Calculated properties

compound & space group & functional & ⟨ħω_p⟩ [eV] \\
\hline
KYNi3As3O & P4/nmm & r²SCAN, from the Fermi surface & 4.31 \\
trigonal LuNiIrB & #153 & PBE, from the Fermi surface & 1.90 \\
hexagonal LiSr2Sn3 & #191 & r²SCAN+rVV10, from the Fermi surface & 2.59 \\
NdCo4B4 & P42/n & r²SCAN+rVV10, from the Fermi surface & 1.78 \\